Computed values

Task: estimate the PBE0-D3(BJ)//ωB97X-D3(BJ) result for the gas-phase dissociative electron attachment e⁻ + MoEtCl4 → MoCl4⁻ + C2H5 (remark: not checked against measurements).
Answer: thermochemical threshold at 0 K -1.79 eV

Task: estimate the r2SCAN-D4//ωB97X-D3(BJ) result for the gas-phase dissociative electron attachment e⁻ + BiPh → Bi⁻ + Ph (remark: not checked against measurements).
Answer: thermochemical threshold at 0 K 1.02 eV

Q: What does B2GP-PLYP-D3(BJ)//ωB97X-D3(BJ) give for the gas-phase dissociative electron attachment e⁻ + SiH2(iPr) → SiH2⁻ + iPr (remark: not checked against measurements)?
A: The thermochemical threshold at 0 K is 1.44 eV.

Q: What does PBE0-D3(BJ)//ωB97X-D3(BJ) give for the gas-phase dissociative ionization e⁻ + Ga(iPr)3 → Ga(iPr)2⁺ + iPr + 2 e⁻ (remark: not checked against measurements)?
A: The thermochemical threshold at 0 K is 8.23 eV.

Q: What does r2SCAN-D4//ωB97X-D3(BJ) give for dissociative electron ionisation of an isolated HfH3Cl molecule into HfH2Cl⁺, atomic hydrogen and 2 outgoing electrons (remark: not checked against measurements)?
A: The thermochemical threshold at 0 K is 10.71 eV.

Q: What does ωB97M-V//ωB97X-D3(BJ) give for dissociative electron capture by gaseous MoF2Cl4 to give MoF2Cl3⁻ and atomic chlorine (remark: not checked against measurements; far from the other functionals)?
A: The thermochemical threshold at 0 K is -2.98 eV.

Task: estimate the ωB97M-V//ωB97X-D3(BJ) result for the gas-phase dissociative ionization e⁻ + TaCl5(C2H4) → TaCl5⁺ + C2H4 + 2 e⁻ (remark: not checked against measurements).
Answer: thermochemical threshold at 0 K 10.61 eV

Task: estimate the CCSD(T)//ωB97X-D3(BJ) result for the gas-phase dissociative ionization e⁻ + PEt2 → PEt + C2H5⁺ + 2 e⁻ (remark: not checked against measurements).
Answer: thermochemical threshold at 0 K 10.85 eV